IrWSe5 [P1] was studied in r²SCAN+rVV10, where its ΔEf equals -0.4 eV/atom.
the Cr9Ga2Si(001) surface [P4_2/mmc] was studied in DFT (r2SCAN), where its surface energy per unit area equals 1.8 J/m2.
The (01-18) surface of Mn4Co [R-3m] was studied in DFT (r2SCAN), where its surface energy per unit area equals 1.9 J/m2.
MnFeO2(OH) [Pbcn] was studied in r²SCAN+U+rVV10, where its mean atomic volume equals 10 Å3/atom.